Within r²SCAN+SOC, Cd6Zn2SSe7 [No. 156] (biaxial ε∥ = +4.5%, (0001) plane) is found to have an energy relative to the unstrained cell of 28.31 meV/atom and a mean in-plane stress, positive in tension of 3.579 GPa.
wurtzite Si0.5Ge0.5 [No. 186] (shear strain of +3.6% between the [11-20] and [0001] directions) was studied in rSCAN, where its energy relative to the unstrained cell equals 4.354 meV/atom and its shear stress equals 1.812 GPa.
Within PET-MAD-S 1.6 (machine-learned potential), Nb3MoRu2 [No. 65] (biaxial ε∥ = -0.75%, (001) plane) is found to have an energy relative to the unstrained cell of 2.024 meV/atom and a mean in-plane stress, positive in tension of -2.721 GPa.
Within MEAM (force field), L12 CoPt3 (biaxial ε∥ = +1.5%, (001) plane) is found to have an energy relative to the unstrained cell of 4.457 meV/atom and a mean in-plane stress, positive in tension of 3.197 GPa.